Simulation summary

## atomic H adsorbed on Ru(10-15) precovered with 1.8 chd per nm², 1.69 nm² cell, chd: 1,3-cyclohexadiene
rev-vdW-DF2 results
net atoms-in-molecules (AIM) charge of the adsorbate: -0.28 e
adsorbate-induced work function change: 0.01 eV
highest harmonic wavenumber of the adsorbate: 1135 1/cm

## scission of surface-bound CHCCHCHCCH2C into surface-bound CHCCHCHC and CH2C on Ir(100)
harmonic transition-state theory on RPBE//rev-vdW-DF2 results
log10 k_fwd (s⁻¹) at 200 °C: 2.9
log10 k_fwd (s⁻¹) at 300 °C: 4.8
log10 k_fwd (s⁻¹) at 400 °C: 6.2
log10 kb (s⁻¹ per site, unit coverages) at 300 °C: 4.4

## amorphous In-Ga-Zn-O (In:Ga:Zn = 4:1:1), In atom (neighbours O at 2.07, 2.11, 2.18 and 2.21 Å; H at 1.98 Å; nearest metal In at 3.26 Å; 1.98 Å from the defect) at an O vacancy holding one H (charge -1; as H on metal; the missing O was bonded to 4 In; nearest metals In at 1.8 Å, In at 2.1 Å, In at 2.5 Å, In at 2.5 Å and Ga at 3.4 Å)
r²SCAN results
remark: not checked against measurements; a learned potential made the glass; it may ionize in a larger cell; metals trap two of the electrons, and in HSE06 such forms are almost never as stable as charge +1; without the cell's charged background, about 0.2 eV higher per unit of positive charge; with the core hole its sign may differ
initial-state In 1s core-level binding energy shift relative to the In average in the defect-free film: 0.47 eV
change in the atom's initial-state In 1s binding energy on introducing the defect: 0.22 eV

## gaseous Cr(CO)4(PF3)⁺, doublet, cation of: tetracarbonyl(trifluorophosphine)chromium
r²SCAN-D4//ωB97X-D3(BJ) results
remark: a ground state's spin is unsure
electronic energy difference E(quartet) − E(doublet): 0.27 eV

## a-ZrO2 on a-Al2O3, O atom (bonded to 3 Zr at 2.06 to 2.11 Å; 3.5 Å from the defect's centre; 4.9 Å into the amorphous ZrO2 from the interface) at interstitial H (charge +1; 5.1 Å into the amorphous ZrO2 from the interface) in a stack
r²SCAN ΔSCF on HSE06 geometries results
remark: atoms' shifts narrowly missed their lab check; one small model of the interface; includes a wider rearrangement of the stack
ΔBE (O 1s, same atom, with defect minus without): 0.04 eV

## the aqueous cleavage of the Si-Si bond of SiF3-SiH2CH3 (a cluster model of carbon-doped silicon) by F⁻, 3 further explicit waters, etchant at 1 mol/L, associative path
ωB97M-V/SMD//B3LYP-D4 results
remark: this method missed its lab check
ΔG for forming the first intermediate, an adduct, from the separate reactants at 25 °C: -17.1 kJ mol⁻¹
ΔG(separated reactants → transition state 2) for forming the Si–O bond at 25 °C: 5.8 kJ mol⁻¹
ΔG of the second intermediate vs. separated reactants (adduct, 25 °C): 2.9 kJ mol⁻¹
Gibbs energy of the third transition state relative to the separated reactants (Si-Si breaks and H transfer, 25 °C): 82.7 kJ/mol
G(product complex) − G(separated reactants) at 25 °C: -135.4 kJ mol⁻¹

## reaction Rh(MeCp)(chd)* + H* → Rh(chd)* + MeCpH* on Rh(211), MeCpH: 1-methylcyclopentadiene, chd: 1,3-cyclohexadiene
harmonic transition-state theory on RPBE//rev-vdW-DF2 results
remark: the saddle is only one stage's, and another may be higher; a lower path, on which other bonds change too, may exist; DFT didn't follow the whole path
log10 kb (s⁻¹ per site, unit coverages) at 300 °C: -13.8

## gallium zinc oxide (amorphous, 2 Ga per 1 Zn), O atom (bonded to 2 Ga and 1 Zn; 3.15 Å from the defect) at an O vacancy (charge 0; the missing O was bonded to 3 Ga; nearest metals Ga at 1.4 Å, Ga at 1.5 Å, Ga at 2.8 Å, Ga at 3.4 Å and Ga at 3.6 Å)
r²SCAN results
remark: not checked against measurements; a learned potential made the glass; includes a lasting rearrangement of the glass; with the core hole its sign may differ
initial-state O 1s core-level binding energy shift relative to the O average in the defect-free film: 0.34 eV
change in the atom's initial-state O 1s binding energy on introducing the defect: 0.07 eV

## the gas-phase oxygen transfer Ir(C2H4)(acac) + N2O → IrO(C2H4)(acac) + N2, acac: acetylacetonate
PW6B95-D3(BJ)//ωB97X-D3(BJ) results
remark: the same calculation in ωB97M-V missed its lab check on transition metals' reaction enthalpies; strong spin-orbit coupling is left out
ΔHr(T = 298 K): -255.5 kJ mol⁻¹

## the reaction SiH3* → SiH2* + H* on Si/Ti-terminated C54-TiSi2(131) (axes a < b < c)
harmonic transition-state theory on r²SCAN+rVV10//rev-vdW-DF2 results
remark: the same calculation in rev-vdW-DF2 missed its lab check on barriers
log10 k_fwd (s⁻¹) at 200 °C: 9.7
log10 k_fwd (s⁻¹) at 300 °C: 10.3
log10 k_fwd (s⁻¹) at 400 °C: 10.8
log10 kb (s⁻¹ per site, unit coverages) at 300 °C: 9.4

## amorphous In-Zn oxide (In:Zn = 1:5), O atom (bonded to 1 In and 3 Zn; 2.65 Å from the defect) at an O vacancy holding one H (charge -1; as H on metal; the missing O was bonded to 1 In and 3 Zn; nearest metals Zn at 1.8 Å, Zn at 2.0 Å, Zn at 2.2 Å, In at 2.7 Å and Zn at 3.0 Å)
LAK on r²SCAN geometries results
remark: such values missed their lab check; a learned potential made the glass; it may ionize in a larger cell; metals trap two of the electrons, and in HSE06 such forms are almost never as stable as charge +1; includes a lasting rearrangement of the glass
nuclear quadrupole coupling constant C_Q of ¹⁷O: 1.17 MHz

## ZnS in the cubic F-43m structure with 6.25% of the S atoms replaced by Cl (1.6×10²¹ cm⁻³), periodically repeated neutral dopants, lattice constants fixed at the undoped r2SCAN values, no SOC
r²SCAN results
remark: not checked against measurements
rms electron–impurity matrix element times supercell volume at momentum transfer 1.17 Å⁻¹, 1.21 eV from the band edge: 38 eV Å³

## one Ge adatom on H/Si(100)-(2×1) with H–Si–Si–H dimers
transition-state theory on r²SCAN+rVV10 results
remark: this method missed its lab check on barriers; the prefactor is assumed, and may be tenfold off
k_hop per path along the easiest direction (T = 25 °C): 1.9e-07 s⁻¹
k_hop per path along the easiest direction (T = 100 °C): 0.0020 s⁻¹
k_hop per path along the easiest direction (T = 250 °C): 81 s⁻¹
k_hop per path along the easiest direction (T = 400 °C): 32000 s⁻¹

## amorphous In-Ga-Zn-O (In:Ga:Zn = 1:4:1), O atom (bonded to 1 In and 2 Ga; 3.57 Å from the defect) at interstitial H (charge -1; as a hydroxyl; nearest metals Zn at 2.4 Å, Ga at 2.5 Å, Zn at 2.6 Å, Ga at 2.6 Å and In at 3.1 Å)
r²SCAN results
remark: such values missed their lab check; a learned potential made the glass; metals trap two of the electrons, and in HSE06 such forms are almost never as stable as charge +1; includes a lasting rearrangement of the glass
nuclear quadrupole coupling constant C_Q of ¹⁷O: 3.10 MHz
η (EFG): 0.37

## substitutional nitrogen (N_O) with additional hydrogen near the a-HfO2/a-In3GaZn2O8 heterointerface, a-In3GaZn2O8 side of interface 1, d = 0.5 Å
HISS results
remark: one site in one model; includes a wider rearrangement of the stack; not checked against measurements
dissociation energy for release of a free H atom, EF = E_CBM of a-In3GaZn2O8: 4.05 eV

## amorphous In-Ga-Zn-O (In:Ga:Zn = 2:1:1), In atom (with a share of the trapped electrons; neighbours O at 2.15 and 2.55 Å; H at 2.34 Å; nearest metal Zn at 2.95 Å; 2.34 Å from the defect) at an O vacancy with one H 3.7 Å away (charge -1; as H on metal; the missing O was bonded to 1 In, 1 Ga and 1 Zn; the metals nearest to the vacant site are In at 2.2 Å, In at 2.6 Å, Ga at 3.3 Å, Zn at 3.6 Å and Ga at 3.8 Å)
r²SCAN ΔSCF results
remark: not checked against measurements; a learned potential made the glass; it may ionize in a larger cell; metals trap two of the electrons, and in HSE06 such forms are almost never as stable as charge +1; includes a lasting rearrangement of the glass; without the cell's charged background, about 0.2 eV higher per unit of positive charge
In 3d chemical shift in binding energy, referenced to the average of all In sites in the defect-free film: -0.57 eV